{"compound": "MnCoPtNi", "system": "(110)-cut slab, ca. 8 Å thick, in the ordered crystal's own setting", "method": "DFT-PBE", "magnetic moment per atom [μ_B/atom]": 1.60}
{"compound": "hcp Ni", "space_group": "P63/mmc", "method": "DFT-r2SCAN", "magnetic moment per atom [μ_B/atom]": 0.70, "observed": "Ni (Fm-3m): saturation moment per atom 0.604 μB (extrapolated to 0 K)"}